DFT results

Formula & Space group & Case & Method & Remark & Result & measured \\
\hline
TaOs2Al & Fm-3m & on the lattice of VOs2Al & MACE-MPA-0 (machine-learned potential) & - & lowest optical phonon frequency at Γ (imaginary shown as negative) 212.2 cm-1 & - \\
K$_2$AuF$_5$ & Cmcm, orthorhombic & - & PBE+D3(BJ) & - & lowest optical phonon frequency at Γ (imaginary shown as negative) 18.72 cm-1 & - \\
NiAs-type SnCu & - & - & PW91 & - & calculated band gap E$_g$ 0.00 eV & - \\
Ba$_2$ZrHfO$_6$ & P4/mmm, tetragonal & - & SevenNet-0 (machine-learned potential) & - & atomic volume 15.1 A^3/atom & - \\
LaLuF$_6$ & P2/m, monoclinic & - & GGA-PBE & without LO-TO splitting & highest optical phonon frequency at Γ 444 cm-1 & - \\
BaPbNb2O6 & Fm-3m & - & vdW-DF-cx & - & DOS within ~0.2 eV of E$_F$ 0.321 states/eV per atom; G$_{VRH}$ 73.73 GPa; modulus of elasticity (Hill average) 195.6 GPa; C$_{11}$ 348.6 GPa; C$_{12}$ 107.1 GPa; C$_{44}$ 52.39 GPa & - \\
NdLaBr4 & - & sheet & RPBE & - & magnetization M 0.72 μ_B/atom & - \\
ordered CdS$_{0.5}$Se$_{0.5}$ & R3m, rhombohedral & +1.5% biaxial strain parallel to (0001) & PBE+D3 & - & hole effective mass (harmonic mean over directions) 0.204 mₑ; strain energy per atom 3.245 meV per atom; average in-plane stress (tensile positive) 1.257 GPa & - \\
In2Al3Sb5 & R3m & - & PET-OMat-S (machine-learned potential) & - & atomic volume 32.6 A^3/atom & - \\
silicon nitride (Si$_3$N$_4$) & I$\bar{4}$3d, cubic & lattice fixed to that of Ge$_3$N$_4$ & PET-OMat-S+D3(BJ) (machine-learned potential) & - & G$_{VRH}$ 137.6 GPa; modulus of elasticity (Hill average) 296.7 GPa; C$_{11}$ 255.5 GPa; C$_{12}$ 48.12 GPa; C$_{44}$ 166.2 GPa & unstrained Si3N4 (β, P63/m): shear modulus 125 GPa (ceramic, isotropic polycrystal), Young's modulus 304 GPa (ceramic, sintered) \\
titania (TiO$_2$) & P6$_2$22, hexagonal & [1$\bar{1}$00]–[11$\bar{2}$0] shear strain: +3% & PET-MAD-S 1.6+D3(BJ) (machine-learned potential) & - & strain energy per atom 0.913 meV per atom; τ 0.502 GPa & - \\
SnSi$_2$O$_6$ & C2, monoclinic & +2.4% biaxial strain parallel to (100) & GGA-PBEsol & - & maximum first-shell O–neighbour separation r$_{max}$ 1.636 Å; ε$_⊥$ (normal to the (100) plane) -1.803 % & - \\
cubic aluminum antimonide & - & +1% biaxial strain parallel to (111) & GW (G0W0@PBE) & - & calculated direct band gap 2.013 eV & unstrained AlSb (F-43m): smallest direct gap 2.27 eV (300 K) \\
MnRh & Pm$\bar{3}$m, cubic & - & GGA-PBE & - & C$_{44}$ 107.0 GPa; maximum spin magnetic moment on a single atom 3.484 Bohr magnetons; Voigt-Reuss-Hill Poisson ratio ν$_{VRH}$ 0.298; isotropic aggregate V$_P$ 5.636 km s⁻¹; polycrystalline shear wave velocity 3.024 km s⁻¹; elastic-constant Debye temperature T$_D$ 417.6 K & MnRh (tetragonal CuAu (L1_0) type, P4/mmm): ordered moment 2.3 μB (for Mn, 77 K, neutron diffraction) \\
alpha-rhodium sesquioxide & - & +3% biaxial strain in (0001), no Poisson relaxation & PET-OMat-S (machine-learned potential) & without LO-TO splitting & highest optical phonon frequency at Γ 532 cm-1 & - \\
Pb$_3$Sn$_2$S$_2$Se$_3$ & R$\bar{3}$m, rhombohedral & +1% biaxial strain parallel to (10$\bar{1}$0) & PET-MAD-S 1.6 (machine-learned potential) & - & atomic volume 27.9 A^3/atom & - \\
Ti$_3$Nb$_2$WN$_6$ & Cmmm, orthorhombic & - & GGA-PBE & doubtful: it includes the strain energy of another functional's geometry & ΔE$_f$ -1.15 eV per atom & - \\
PbSiCSn & R3m, rhombohedral & under an applied pressure of 1.5 GPa & DFT-LDA & - & DOS within ~0.2 eV of E$_F$ 0.315 states/eV per atom & - \\
WHfSi$_2$O$_8$ & Imm2, orthorhombic & - & WC & - & calculated direct band gap 0.213 eV & - \\
1T-TiSe2 & P-3m1 & +1% biaxial strain in the (0001) plane & PBE+D3(BJ) & - & cell length a 3.517 Å; c 5.828 Å; mass density 5.475 g/cm³; ⟨d$_{NN}$⟩ 2.548 Å; smallest first-neighbour distance of selenium 2.548 Å; maximum first-shell Se–neighbour separation r$_{max}$ 2.548 Å & unstrained TiSe2 (CdI2 type, P-3m1): a = 3.53, c = 6 Å; unstrained TiSe2 (hexagonal, P-3m1): density 5.26 g/cm³ \\
ordered GaSe$_{0.5}$S$_{0.5}$ & - & 2D form, biaxial strain ε$_∥$ = +3% & GGA-PBE & - & calculated band gap E$_g$ 1.42 eV & - \\
Nb$_3$Ag & Pm$\bar{3}$m, cubic & lattice fixed to that of Zr$_3$Ag & GGA-PBE & - & DOS within ~0.2 eV of E$_F$ 1.670 states/eV per atom; Fermi-surface average of v$_F$ 2.923 10⁵ m/s & - \\
TiTaRu$_2$ & Fm$\bar{3}$m, cubic & - & DFT-LDA & - & atomic volume 14.5 A^3/atom & - \\
zirconium mononitride (ZrN) & P6$_3$/mmc, hexagonal & uniaxial [0001] strain of +1% & AM05 & - & DOS within ~0.2 eV of E$_F$ 0.275 states/eV per atom & - \\